Calculated properties

formula, system, theory, smallest bond length between C of the adsorbate and Co of the surface [Å], maximum C-C bond length within the adsorbate [Å]
EtCpH adsorbed on Co(0001), EtCpH: 1-ethylcyclopentadiene, rev-vdW-DF2, 2.02, 1.53